First-principles data

Crystal  Symmetry  Method  Result
Cu5PdBaP2  P4/mmm  DFT (r2SCAN)  nearest-neighbour Cu–P distance 2.28 Å; nearest-neighbour Pd–Cu distance 2.58 Å; nearest-neighbour Ba–Cu distance 3.47 Å
CoGeTe  Pbca  DFT (r2SCAN)  nearest-neighbour Co–Ge distance 2.35 Å; nearest-neighbour Co–Te distance 2.57 Å